| Crystal | System | Method | Result |
|---|---|---|---|
| [Al(C5HF6O2)(H2O)4]2+ cation in aqueous media | octahedral, singlet, ligand bound by 2 carbonyl O; ligand, in any protonation state: hexafluoroacetylacetonate | ωB97M-V/SMD//B3LYP-D4 with no outer waters | intrinsic atomic orbital charge on Al 1.54 e; intrinsic atomic orbital charge on the hexafluoroacetylacetonate ligand -0.46 e; mean intrinsic atomic orbital charge per water ligand 0.23 e; intrinsic atomic orbital charge on the most positive H 0.463 e |
| aqueous [Al(C4H2O4)(H2O)4]⁺ | octahedral, singlet, ligand bound by 2 carboxyl O; ligand, in any protonation state: maleate | ωB97M-V/SMD//B3LYP-D4 with no outer waters | intrinsic atomic orbital charge on Al 1.50 e; intrinsic atomic orbital charge on the maleate ligand -1.36 e; mean intrinsic atomic orbital charge per water ligand 0.22 e; intrinsic atomic orbital charge on the most positive H 0.454 e |
| [Al(H3SiO4)(H2O)5]2+ cation in aqueous media | octahedral, singlet, ligand bound by 1 O, protonated at O ×3; ligand, in any protonation state: silicate | ωB97M-V/SMD//B3LYP-D4 with no outer waters | intrinsic atomic orbital charge on Al 1.53 e; intrinsic atomic orbital charge on the H3SiO4 ligand -0.54 e; mean intrinsic atomic orbital charge per water ligand 0.20 e; intrinsic atomic orbital charge on the most positive H 0.456 e |
| aqueous [Al(C7H3NO4)(H2O)3]⁺ ion | octahedral, singlet, ligand bound by 2 carboxyl O and 1 ring N; ligand, in any protonation state: dipicolinate | ωB97M-V/SMD//B3LYP-D4 with no outer waters | intrinsic atomic orbital charge on Al 1.51 e; intrinsic atomic orbital charge on the dipicolinate ligand -1.19 e; mean intrinsic atomic orbital charge per water ligand 0.23 e; intrinsic atomic orbital charge on the most positive H 0.461 e |
| aqueous [Al(C10H12N2O8)]⁻ | distorted octahedral, singlet, ligand bound by 2 amine N and 4 carboxyl O; ligand, in any protonation state: ethylenediaminetetraacetate | ωB97M-V/SMD//B3LYP-D4 with no outer waters | intrinsic atomic orbital charge on Al 1.37 e; intrinsic atomic orbital charge on the ethylenediaminetetraacetate ligand -2.37 e |
| aqueous [Al(H2P2O7)(H2O)5]⁺ ion | octahedral, singlet, ligand bound by 1 phosphoryl O, protonated at phosphoryl O ×2; ligand, in any protonation state: pyrophosphate | ωB97M-V/SMD//B3LYP-D4 with no outer waters | intrinsic atomic orbital charge on Al 1.52 e; intrinsic atomic orbital charge on the H2P2O7 ligand -1.45 e; mean intrinsic atomic orbital charge per water ligand 0.19 e; intrinsic atomic orbital charge on the most positive H 0.458 e |
| aqueous [Al(C2O4)2(H2O)2]⁻ ion | octahedral, singlet, ligand bound by 4 carboxyl O; ligand, in any protonation state: oxalate | ωB97M-V/SMD//B3LYP-D4 with no outer waters | intrinsic atomic orbital charge on Al 1.48 e; mean intrinsic atomic orbital charge per oxalate ligand -1.44 e; mean intrinsic atomic orbital charge per water ligand 0.21 e; intrinsic atomic orbital charge on the most positive H 0.449 e |
| [Al(NCS)(H2O)5]2+ cation in aqueous media | octahedral, singlet, ligand bound by 1 N; ligand, in any protonation state: thiocyanate | ωB97M-V/SMD//B3LYP-D4 with no outer waters | intrinsic atomic orbital charge on Al 1.52 e; intrinsic atomic orbital charge on the NCS ligand -0.65 e; mean intrinsic atomic orbital charge per water ligand 0.23 e; intrinsic atomic orbital charge on the most positive H 0.459 e |
| aqueous [Al(OH)2(H2O)3]⁺ ion | singlet trigonal-bipyramidal complex | ωB97M-V/SMD//B3LYP-D4 with no outer waters | intrinsic atomic orbital charge on Al 1.56 e; mean intrinsic atomic orbital charge per water ligand 0.21 e; mean intrinsic atomic orbital charge per hydroxide ligand -0.60 e; intrinsic atomic orbital charge on the most positive H 0.461 e |
| [Al(C2H4NO2)(H2O)4]2+ cation in aqueous media | octahedral, singlet, ligand bound by 1 O on N and 1 carbonyl O, protonated at amide N; ligand, in any protonation state: acetohydroxamate | ωB97M-V/SMD//B3LYP-D4 with no outer waters | intrinsic atomic orbital charge on Al 1.52 e; intrinsic atomic orbital charge on the acetohydroxamate ligand -0.40 e; mean intrinsic atomic orbital charge per water ligand 0.22 e; intrinsic atomic orbital charge on the most positive H 0.460 e |
| aqueous [Al(C2H3O2)2(H2O)4]⁺ ion | octahedral, singlet, ligand bound by 2 carboxyl O; ligand, in any protonation state: acetate | ωB97M-V/SMD//B3LYP-D4 with no outer waters | intrinsic atomic orbital charge on Al 1.49 e; mean intrinsic atomic orbital charge per acetate ligand -0.57 e; mean intrinsic atomic orbital charge per water ligand 0.16 e; intrinsic atomic orbital charge on the most positive H 0.450 e |
| aqueous [Al(C5H7O2)(OH)(H2O)3]⁺ ion | octahedral, singlet, ligand bound by 2 carbonyl O; ligand, in any protonation state: acetylacetonate | ωB97M-V/SMD//B3LYP-D4 with no outer waters | intrinsic atomic orbital charge on Al 1.47 e; intrinsic atomic orbital charge on the acetylacetonate ligand -0.43 e; mean intrinsic atomic orbital charge per water ligand 0.20 e; intrinsic atomic orbital charge on the hydroxide ligand -0.63 e; intrinsic atomic orbital charge on the most positive H 0.445 e |